We ran GGA-PBEsol on Pd-site Zn (site 3 of 3) in orthorhombic PtPd5GeSi2 [Amm2] (1 out of 20) and found that its substitution energy is 0.62 eV.
When Cd substituting for In (2-fold site) in In2SnBi2 [C2/m] (1 in 12) is calculated with HSE, the substitution energy is 0.10 eV.
When Ru substituting for Rh in V7Rh [Im-3m] (1 in 4) is calculated with HSE, the substitution energy is 0.08 eV.
When Cd-site Al in orthorhombic Ca5Cu2Cd [Fmmm] (1 out of 4) is calculated with GGA-PBEsol, the substitution energy is 0.32 eV.